{"formula": "SiC", "sg": "P6_3mc", "case": "Ge substituting for Si at the C-core vacancy-type Frank partial dislocation, 4H polytype, Burgers vector 1/4[0001], line along ⟨11-20⟩, fault plane (0001), lowest core structure found, one defect per 12.3 Å of line", "xc": "r2SCAN", "remark": "this method missed its lab check in Si; the clean core has a lower form, which was corrected for; the core shifts or is rebuilt, so it depends on the defects' spacing", "binding energy to the dislocation in charge state 0 (positive = attractive) [eV]": 0.57}